DFT results

Task: estimate the PET-MAD-S 1.6 (machine-learned potential) result for RhSb2 in P21/c (+2.4% uniaxial strain along [100]).
Answer: E_strained − E_unstrained 5.874 meV atom⁻¹ and applied uniaxial stress (σ > 0 for tension) 3.529 GPa

Task: estimate the PBEsol result for orthorhombic Zn2HgSeTe2 in C222.
Answer: heat of formation -0.25 eV atom⁻¹

Task: estimate the r²SCAN result for cubic OsLaRa2O6 in Fm-3m (+2% equibiaxial strain in (001)).
Answer: crystal density 8.651 g/cm^3, mean nearest-neighbor separation 2.244 angstrom, smallest first-neighbour distance of osmium 1.971 angstrom, distance from osmium to the furthest atom in its first coordination sphere 2.005 angstrom and strain along the (001) plane normal -1.079 %

Task: estimate the r²SCAN result for rhombohedral CuGdF6 in R-3m.
Answer: maximum local spin moment 6.761 μB

Q: What does mBJ give for tetragonal AgRbC2 in P4_2/mmc?
A: The electron effective mass m* is 0.51 m₀.

Task: estimate the v2-sregTM result for orthorhombic GaZn3Sr4 in Pmm2.
Answer: average DOS within approximately ±0.2 eV of the Fermi level 0.844 states/eV per atom

Q: What does LDA give for trigonal Ca2AsI in P3m1 ([0001], [1-100] shear strain component = +3.38%)?
A: The E_strained − E_unstrained is -1.274 meV atom⁻¹ and the shear stress component is -0.353 GPa.

Task: estimate the GW (G0W0 from HSE06) result for orthorhombic ZrCaO3 (pressure: 8 GPa).
Answer: calculated direct band gap 6.449 eV

Task: estimate the r²SCAN result for tetragonal HfGd2N2S2 in I4/mmm.
Answer: electron effective mass m* 0.25 m₀

Q: What does LDA give for HfTi3Ge4 in Pmmm (+1.12% shear strain between [100] and [010])?
A: The average DOS within approximately ±0.2 eV of the Fermi level is 0.547 states/eV per atom, the E_strained − E_unstrained is 0.224 meV atom⁻¹ and the shear stress component is 0.395 GPa.

Task: estimate the TM result for monoclinic Mo4Ti in C2/m (+3% equibiaxial strain in (010)).
Answer: average DOS within approximately ±0.2 eV of the Fermi level 0.642 states/eV per atom

Task: estimate the GLLB-SC result for tetragonal GeS2 in I-42d.
Answer: hole conductivity effective mass (directional harmonic mean) 0.746 m₀

Task: estimate the PET-MAD-S 1.6 (machine-learned potential) result for monoclinic Bi2Au8Sb in C2/m.
Answer: GH 15.97 GPa, modulus of elasticity (Hill average) 45.61 GPa, ν_VRH 0.428, longitudinal wave speed cL in a polycrystal 2.908 km/s, transverse acoustic velocity vT in polycrystalline form 1.033 km/s and elastic-constant Debye temperature TD 126.0 K

Task: estimate the PBEsol result for tetragonal Cu2BaAs2 in P4/nmm (remark: doubtful).
Answer: average DOS within approximately ±0.2 eV of the Fermi level 0.381 states/eV per atom

Q: What does PBEsol give for tetragonal LiAu6V in P4/mmm?
A: The average DOS within approximately ±0.4 eV of the Fermi level is 0.743 states/eV per atom and the maximum local spin moment is 2.307 μB.

Task: estimate the PBEsol result for tetragonal Cu2BaO2 in I4_1/amd.
Answer: hole conductivity effective mass (directional harmonic mean) 0.845 m₀